Computed values

polar orthorhombic (Pca21) ZrO2 with Sc on 12.5% of the cation sites and W on 6.25% of the cation sites, stress-free, one quasi-random Zr26Sc4W2O64 cell by r²SCAN+rVV10 → average Born effective charge of Sc 4.09 e, average Born effective charge of Zr 5.39 e, average Born effective charge of W 6.71 e, average Born effective charge of O -2.65 e
tetragonal (P42/nmc) Hf0.5Zr0.5O2 with Sc on 6.25% of the cation sites and H on 3.12% of the anion sites, stress-free, one quasi-random Hf15Zr15Sc2O62H2 cell by r²SCAN+rVV10 → average Born effective charge of Sc 3.97 e, average Born effective charge of Hf 5.30 e, average Born effective charge of Zr 5.36 e, average Born effective charge of O -2.68 e, average Born effective charge of H -0.94 e